DFT results

Crystal; Functional; Interface energy [J m-2]
ScSi/N-terminated diamond (001) contact; DFT-r2SCAN; 0.88
Lu5Si3/Si (111) contact, with segregated Be; DFT-r2SCAN; 0.81
TaGe2/BP (001) contact; DFT-r2SCAN; 1.73
V3Ir on Ge(110); DFT-r2SCAN; 1.17
TaIr/c-BN (110) contact; DFT-r2SCAN; 3.58
NbO/c-BN (001) contact; DFT-r2SCAN; 0.40
Au/Ga2AsP (001) contact; DFT-r2SCAN; 0.47
Pd2B on 6H-SiC(0001); DFT-r2SCAN; 1.27
ZrRu/6H-SiC (0001) contact; DFT-r2SCAN; 1.92
ZrZn2/AlN (10-10) contact; DFT-r2SCAN; 1.60
HfSi/Si (110) contact; DFT-r2SCAN; 1.43
ZrSi/Si (110) contact, with segregated Ge; DFT-r2SCAN; 1.36